DFT results

Task: estimate the HSE06 result for the Sn_Ga-H_i associate in wurtzite GaN (P63mc) (spin magnetic moments of 0 and 1 μB in charge states +2 and +1, respectively, metastable in charge state +2) (remark: one charge is never the lowest (negative U); the pair isn't bound at some charges; such energies were too low in their lab check).
Answer: vertical optical ionization energy, electron to the conduction band, initial charge state +1 2.29 eV and vertical emission energy for radiative hole capture at charge state +1 0.92 eV